First-principles data

Within r2SCAN meta-GGA, Pt7Al (space group Fm-3m) (+2% uniaxial strain along [111]) (remark: doubtful: the average over energy may be far from the value at the Fermi level itself, and can even change the other way) is found to have a density of states within about 0.2 eV of the Fermi level of 1.020 states/eV per atom.

Hg2Sn2STe3 (space group Pmmm) (on the lattice of Pb2Sn2STe3) was studied in rSCAN, where its density of states within about 0.2 eV of the Fermi level equals 0.376 states/eV per atom.

Within HSE06 hybrid DFT, rock-salt indium antimonide (space group Fm-3m) (at p = 1 GPa) is found to have a density of states within about 0.2 eV of the Fermi level of 0.520 states/eV per atom and a mean Fermi velocity of 11.55 10⁵ m/s.

Within rMS-RPBEl, SrAg4Zn (space group P-6m2) (remark: doubtful) is found to have a density of states within about 0.2 eV of the Fermi level of 0.448 states/eV per atom.

MgCu2-type ScNi2 (ε_[001] = -1%, uniaxial) was studied in DFT-LDA, where its density of states within about 0.2 eV of the Fermi level equals 0.719 states/eV per atom.

NiAs-type palladium monotelluride (strained +3.38% in shear between [1-100] and [0001]) was studied in DFT (PBEsol), where its density of states within about 0.2 eV of the Fermi level equals 0.490 states/eV per atom, its mean Fermi velocity equals 6.008 10⁵ m/s, its energy relative to the unstrained cell equals 1.545 meV/atom and its shear stress equals 0.706 GPa.

monoclinic Ti5Mg2 (space group C2/m) (+2.25% [010] uniaxial strain, lateral dimensions fixed) was studied in MS0, where its density of states within about 0.2 eV of the Fermi level equals 1.271 states/eV per atom.

Within r2SCAN meta-GGA, tetragonal Mn3CoNi4 (space group I4/mmm) (at the lattice parameters of Mn3PtNi4) is found to have a density of states within about 0.2 eV of the Fermi level of 0.561 states/eV per atom, a spin polarisation near the Fermi level of -44.35 % and a largest spin moment on one atom of 3.577 μB.